Calculated properties

formula & symmetry & system & method & remark & top zone-centre optical mode [cm⁻¹] \\
\hline
ordered WS$_{0.75}$Se$_{1.25}$ & P3m1, #156 & (0001) biaxial strain, ε$_{∥}$ = +2.4%, ε$_{⊥}$ = 0 & r2SCAN+D3(BJ) & without LO-TO splitting & 411 \\
Cs2HgGeSe4 & I-42m & -1.2% uniaxial strain along [110] & DFT-PBEsol & without LO-TO splitting & 263 \\